First-principles data

formula & case & theory & remark & defect charge stable across the Si bandgap [e] \\
\hline
SiO2 on Si(001) & Si dangling bond (backed by three Si, a model of the Pb1 centre) with added Br near the interface, 0.7 Å into the Si from interface 2 & HISS & one site in one model; shallow levels aren't counted; a lower structure may be missing & 0.00 \\